HSE06 on r2SCAN+rVV10 geometries gives a vacuum-separated HfO2 (010) slab containing 4 cation layers and constructed from the monoclinic structure (space group P21/c) (pristine surface) (remark: this method missed its lab check; it may have no barrier to the lower form; only metastable; the k-mesh can miss a band edge) an ionisation energy from the bulk band edge (mean of both faces) of 8.86 eV. CCSD(T)//ωB97X-D3(BJ) gives gaseous SiMe2Et (name: ethyldimethylsilicon) an EA_adiab of 0.97 eV. r²SCAN gives interstitial H near the interface of amorphous Al2O3 on amorphous SiO2 (0.3 Å into the amorphous SiO2 from interface 2, bonded to 1 O at charge +1, bonded to 1 Al at charge -1, Fermi level at the VBM of amorphous Al2O3, against H2 molecules) (remark: one site in one model; the H stays a proton, with its electrons on the stack's own atoms; not checked against measurements) a formation energy of the defect with charge q = 0 of 1.89 eV. r²SCAN predicts that the H-F pair (H_i–F_i) in zinc-blende Si0.5Ge0.5 (ordered alloy, lowest-energy configuration for each charge state) (remark: not checked against measurements) has a V_rel (q = 0) of 17.5 Å3, a biaxial strain coefficient of the formation energy, (001) plane, tensile strain positive, charge state q = 0 of -120 meV/%, a lowest slope of formation energy vs. tensile strain among defect orientations, uniaxial stress along [110], charge 0 of -67 meV/% and a strain derivative of the defect formation energy for uniaxial stress along [110] (tensile strain positive), charge state 0, maximum over defect orientations of -49 meV/%. HSE predicts that interstitial H in monoclinic ZrO2 (space group P21/c) (charge 0, spin 1/2, about C1 symmetry, nucleus: Zr with 7 O at 2.05 to 2.29 Å, 3.32 Å from the atom with the most spin) (remark: not checked against measurements; this charge is never the stable one) has a quadrupolar coupling constant of ⁹¹Zr of -21.6 MHz and a η of 0.38. transition-state theory on rev-vdW-DF2//r2SCAN+rVV10 gives the reaction N-H* + MoO2Cl2 → N-MoO2Cl* + HCl on (111)-oriented TiN terminated by a full monolayer of NH instead of the next plane of nitrogen (lateral cell area 0.93 nm², under 10 Pa of gas) (remark: this method missed its lab check on sticking probabilities; crowded by its periodic images; the adsorbed molecule is an ion) a kB T² d ln k/dT for the reaction from the adsorbed state at 250 °C of 1.05 eV and a common logarithm of the forward reaction rate coefficient (per second, from the adsorbed state) at 250 °C of 1.2. HSE predicts that a V atom occupying the molybdenum site next to adsorbed atomic hydrogen in a single 2H-MoS2 layer in vacuum (remark: a hybrid suits the metal reservoir poorly; not checked against measurements) has a formation energy when neutral (from bcc V, H2 gas and bcc Mo) of 0.23 eV. r2SCAN+rVV10 on rescaled rev-vdW-DF2 geometries predicts that one indium atom replacing a host atom 2.0 Å beneath the (111) face of ferromagnetic nickel (remark: the same calculation in rev-vdW-DF2 missed its lab check on pure metals) has an E_f(In_Ni) vs. InH3(g) − 3/2 H2(g) and FM solid Ni of -1.59 eV and an impurity segregation energy, E(this site) − E(same site type 4.0 Å deep) of -0.02 eV. RPBE//rev-vdW-DF2 gives the reaction Ru(PhEt)(chd)(g) + 16 N2O(g) → Ru(s) + C6H6(g) + 8 CO2(g) + 6 H2(g) + 16 N2(g) (PhEt: ethylbenzene, chd: 1,3-cyclohexadiene) (remark: this method missed its lab check, putting depositions too far uphill) an electronic energy change of the reaction, ΔE of -37.81 eV, a reaction Gibbs energy at 200 °C with all gaseous species at partial pressures of 1 bar of -49.01 eV, a reaction Gibbs energy at 300 °C with all gaseous species at partial pressures of 1 bar of -50.96 eV and a reaction Gibbs energy at 400 °C with all gaseous species at partial pressures of 1 bar of -52.95 eV. ωB97M-V//ωB97X-D3(BJ) predicts that the gas-phase unimolecular decomposition of the RhFCl2 cation to RhFCl + Cl⁺ (remark: not checked against measurements; a ground state's spin is unsure) has an energy of dissociation at 0 K of 4.20 eV. transition-state theory on r2SCAN+rVV10 gives one HCl molecule in borophosphosilicate glass with three B and two P to 14 Si (modelled as Si28B6P4O75) (remark: not checked against measurements; the glass is a bond-switching model; for the intact gas, which may also react with the glass; uncertain by an order of magnitude or more; a real film may be far more permeable; in some cells the gas reacts beyond the saddle, or the top is approximate, as no saddle converged) a log10 permeability in mol/(m s Pa) at 200 °C (dilute-gas limit, median of 5 cells) of -26.1, a log10 permeability in mol/(m s Pa) at 400 °C (dilute-gas limit, median of 5 cells) of -22.9 and a log10 permeability in mol/(m s Pa) at 900 °C (dilute-gas limit, median of 5 cells) of -19.6. ωB97M-V/SMD//B3LYP-D4 gives the wet-etch step in which aqueous OH⁻ cleaves GeH3-H at the Ge-H bond (associative pathway, 3 additional explicit waters, etchant concentration 1 mol/L) (remark: this method missed its lab check; the change with temperature is unreliable; rough, as its top isn't a saddle; ωB97M-V's barriers for Ge and SiGe are far above those from measured etch rates) a ΔG‡ at 80 °C (maximum rise in G from the reactants or any prior minimum) of 125.3 kJ/mol and a log10 of the Eyring rate constant per bond (s⁻¹) at 80 °C and 1 M etchant of -5.7. LDA + Kubo-Greenwood on PBEsol geometries gives randomly placed Ti atoms on Ta sites in TaC (space group Fm-3m) (12.0 per 100 lattice sites, or 24% of the Ta sites, atoms at rest, averaged over directions) (remark: not checked against measurements) a residual resistivity ρ0 of 3.7 μΩ cm and a ρ_res/c (c = defect concentration) of 0.31 μΩ cm per % of sites. r2SCAN-D4//ωB97X-D3(BJ) gives the gas-phase dissociative electron attachment e⁻ + InMeF(dmp) → InMeF + dmp⁻ (dmp: 3-dimethylaminopropyl) (remark: not checked against measurements) an Eth (thermochemical, 0 K) of 3.16 eV. optB88-vdW//rev-vdW-DF2 predicts that the Si-terminated TiSi(210) slab with CH3NH2 adsorbed (bulk axes b < c < a) (remark: the same calculation in rev-vdW-DF2 missed its lab check) has a binding energy to the surface (negative if bound) of -1.41 eV and an E_f [CH4(g)/NH3(g)/H2(g) reference] of -0.38 eV. r2SCAN+rVV10//rev-vdW-DF2 predicts that SiHI2 adsorbed on Si-terminated ZrSi2(021) (axes c < a < b) (remark: the same calculation in rev-vdW-DF2 missed its lab check) has an E_f [HI(g)/SiH4(g)/H2(g) reference] of -2.84 eV. HSE06-D3(BJ) on r2SCAN+rVV10 geometries predicts that a single Se atom on a pristine freestanding h-BN monolayer (remark: barely checked against measurements) has an E_bind at the global-minimum site (free-atom reference, bound states positive) of 0.48 eV. B3LYP-D4/C-PCM predicts that the second intermediate in the aqueous cleavage of the Si-O bond of SiF3-OB(OH)2 (a cluster model of borosilicate glass) by F⁻ (3 further explicit waters, etchant at 1 mol/L, associative path; at this point: adduct) has a Si-O bond distance (bond to the leaving group) of 1.724 Å. RPBE//rev-vdW-DF2 predicts that the reaction of adsorbed Ti(CH3)Br3 with adsorbed H to give adsorbed TiBr3 and adsorbed CH4 on Al-terminated γ-TiAl(110) (remark: a much lower path may exist) has an energy barrier measured from the isolated adsorbed reactants of 1.29 eV. BEEF-vdW on rescaled rev-vdW-DF2 geometries predicts that Rh(110) with one Rh atom 5.2 Å below the surface replaced by Sb (remark: the same calculation in rev-vdW-DF2 missed its lab check on pure metals) has an energy change on replacing one rhodium atom with antimony drawn from gaseous SbH3 less 3/2 H2, the removed atom going to solid rhodium of -1.87 eV. ωB97X-D3(BJ) gives gaseous Mo(HCOO)(OH)Cl2 an electric dipole moment of 4.22 D. ωB97X-D3(BJ) predicts that the gas-phase ligand exchange Cu(iPr-amd) + Al(CH3)3 → Cu(CH3) + Al(iPr-amd)(CH3)2 (iPr-amd: N,N'-diisopropylacetamidinate) has an entropy change at 298 K and 1 bar from the separated reactants to the singlet activated complex of step 2 of 2 of -221.9 J/(mol K) and a zero-point vibrational energy (ZPVE) of the transition state relative to the separated reactants for singlet step 2 of 2 of 8.3 kJ/mol. RPBE gives Si (space group Fd-3m) (stretched along [110], otherwise unconstrained) (remark: not checked against measurements) a nominal tensile strain at the stress maximum of 25 %. r²SCAN predicts that an O atom (bonded to 3 In and 1 Ga at 2.09 to 2.32 Å) in amorphous In-Ga mixed oxide with a molar In-to-Ga ratio of 1:1 (pristine structure from quench run 2) (remark: such values missed their lab check; a learned potential made the glass) has a ¹⁷O quadrupole coupling constant (C_Q) of -1.79 MHz and a quadrupole asymmetry parameter η of 0.72.